Computed values

With HISS, we obtain for a Mg substitutional on Al adjacent to H in an interstitial position in α-Al2O3 (M_tot = 1 μ_B at q = -1, M_tot = 0 μ_B at q = -2, metastable state at q = -1) (remark: one charge is never the lowest (negative U); the pair isn't bound at some charges; from an extrapolated curve; such barriers missed their lab check, and real ones can be far lower) a classical hole capture barrier at charge -2 from the configuration coordinate diagram of 1.26 eV.
With DD-r2SCAN, we obtain for a substitutional As dopant adjacent to a substitutional Zn dopant in diamond cubic Si (space group Fd-3m) (total magnetization (μB): 1 for q = 0, 0 for q = -1) (remark: from an extrapolated curve; such barriers missed their lab check, and real ones can be far lower) an Eb,n (classical, CC diagram, q = 0 before capture) of 0.78 eV.
Calculations on a Ru substitutional on Si in beta-SiC (total magnetization (μB): 1 for q = +1, 0 for q = 0) with DFT (r2SCAN) (remark: such barriers missed their lab check, and real ones can be far lower) yield an Eb,n (classical, CC diagram, q = +1 before capture) of 1.07 eV, a Marcus electron-capture barrier, q = +1 of 1.09 eV, a classical hole capture barrier at charge 0 from the configuration coordinate diagram of 0.15 eV and a Marcus barrier height for hole trapping at the defect with charge 0 of 0.14 eV.
With DFT (r2SCAN), we obtain for an Au substitutional on Si in zinc-blende SiGe (atomically ordered alloy, net magnetization 2 μB/cell (q = +1), 1 μB/cell (q = 0)) (remark: the spin is unsure; a lower electronic state was found; such barriers missed their lab check, and real ones can be far lower) a classical hole capture barrier at charge 0 from the configuration coordinate diagram of 0.00 eV and a Marcus barrier height for hole trapping at the defect with charge 0 of 0.00 eV.
Calculations on a Mg substitutional on In in c-In2O3 (In site type: 6 × O at mean 2.19 Å, spin polarization 2 μB at q = +1 and 1 μB at q = 0) with DFT (r2SCAN) (remark: the same atoms are lower as another defect; one charge would lose its carrier to a band; from an extrapolated curve; such barriers missed their lab check, and real ones can be far lower) yield an Eb,n (classical, CC diagram, q = +1 before capture) of 1.56 eV and a Marcus electron-capture barrier, q = +1 of 1.87 eV.
Calculations on a C substitutional on O adjacent to K in an interstitial position in α-quartz SiO2 (space group P3221) (total magnetization (μB): 1 for q = 0, 0 for q = -1) with hybrid DFT (HSE06) (remark: such barriers missed their lab check, and real ones can be far lower) yield an Eb,n (classical, CC diagram, q = 0 before capture) of 1.25 eV, a Marcus electron-capture barrier, q = 0 of 1.27 eV and a Marcus barrier height for hole trapping at the defect with charge -1 of 1.91 eV.
With DD-r2SCAN, we obtain for a Rh substitutional on Ti in rutile TiO2 (space group P42/mnm) (m = 2 μB (q = +1) and 1 μB (q = 0), metastable geometry for q = +1 and 0) (remark: depends on the cell's size; the host also self-traps holes; such barriers missed their lab check, and real ones can be far lower) a classical hole capture barrier at charge 0 from the configuration coordinate diagram of 0.03 eV and a Marcus barrier height for hole trapping at the defect with charge 0 of 0.02 eV.
With DFT (r2SCAN), we obtain for a Lu substitutional on Hf adjacent to a Lu substitutional on Hf in monoclinic HfO2 (space group P21/c) (M_tot = 1 μ_B at q = -1, M_tot = 0 μ_B at q = -2, metastable state at q = -1) (remark: one charge is never the lowest (negative U); the pair isn't bound at some charges; the host also self-traps holes; from an extrapolated curve; such barriers missed their lab check, and real ones can be far lower) a classical hole capture barrier at charge -2 from the configuration coordinate diagram of 0.00 eV and a Marcus barrier height for hole trapping at the defect with charge -2 of 0.00 eV.
With DFT (r2SCAN), we obtain for a substitutional Be dopant adjacent to a single vacancy in cubic diamond (C) (total magnetization (μB): 2 for q = -2, 1 for q = -3) (remark: an unsure charge correction; the carrier changes its orbital on the way; such barriers missed their lab check, and real ones can be far lower) an Eb,n (classical, CC diagram, q = -2 before capture) of 0.03 eV and a Marcus electron-capture barrier, q = -2 of 0.03 eV.
With DFT (r2SCAN), we obtain for a Rh substitutional on Hf in ZrHfO4 (space group Pc) (M_tot = 0 μ_B at q = -3, M_tot = 1 μ_B at q = -4, metastable state at q = -3) (remark: it has rearranged away from the named sites; one charge is never the lowest (negative U); such barriers missed their lab check, and real ones can be far lower) an Eb,n (classical, CC diagram, q = -3 before capture) of 0.10 eV.
With HISS, we obtain for a F substitutional on O in C-type Y2O3 (M_tot = 1 μ_B at q = 0, M_tot = 0 μ_B at q = -1, metastable state at q = 0) (remark: it has rearranged away from the named sites; such barriers missed their lab check, and real ones can be far lower) an Eb,n (classical, CC diagram, q = 0 before capture) of 0.02 eV and a Marcus electron-capture barrier, q = 0 of 0.01 eV.